First-principles data

the (110) RuCoNi surface (space group I4mm) (slab thickness = 10.8 Å) was studied in HSE03 (remark: doubtful: it includes the strain energy of another functional's geometry), where its specific surface energy equals 1.94 J/m2.
TaPtAl (space group F-43m) was studied in M08-HX, where its calculated largest gap near E_F equals 3.749 eV and its calculated energy separation between the highest filled and lowest empty states equals 3.749 eV.
the (010) Ba2PtAs2 surface (space group C2/m) (slab thickness = 6.4 Å) was studied in DFT (r2SCAN), where its specific surface energy equals 0.77 J/m2.
Within hybrid DFT (HSE06), a neutral Sn vacancy (site 2 of 2) in PbCdSn2Se4 (space group P2/m) (32-atom cell) is found to have a calculated largest gap near E_F of 0.264 eV and a calculated energy separation between the highest filled and lowest empty states of 0.000 eV.